Simulation summary

At the RPBE + transition-state theory with r²SCAN vibrations level, a W vacancy in tetragonal tungsten silicide (WSi2) (I4/mmm) (remark: the same calculation in r2SCAN missed its lab check on diffusion in compounds) shows a log10 D_d ∥ c (defect diffusivity in cm²/s, T = 300 °C) of -59.9. At the RPBE + transition-state theory with r²SCAN vibrations level, the Si vacancy on Mo/Si-terminated C11b MoSi2(103) (ideal cut) (remark: the same calculation in r2SCAN missed its lab check on pure metals' adatoms; this ideal face wouldn't be stable in equilibrium) shows a log10 of the defect diffusion coefficient along [010] in cm²/s at 300 °C of -10.2.